r²SCAN with semicore states predicts that an O atom (bonded to 1 Ga and 3 Zn at 1.83 to 2.13 Å) in InGaZnO4 in the amorphous phase (quenched structure 5, no defects) (remark: such values missed their lab check; a learned potential made the glass) has a ¹⁷O quadrupole coupling C_Q (eQV_zz/h) of -4.02 MHz. rev-vdW-DF2 gives bismuth cluster (n = 3) on a bare monoclinic-phase HfO2(-111) substrate (lowest-energy geometry found, no chemical reaction with the support) (remark: the same calculation in r2SCAN+rVV10 missed its lab check) a cluster binding energy per atom vs. separated adatoms on the surface (positive = bound) of 1.22 eV, a binding energy of one atom to the rest of the adsorbed cluster, relative to an isolated adatom (positive if bound) of 1.72 eV and a per-atom atomization energy of the supported cluster, to free atoms and the bare surface of 2.29 eV.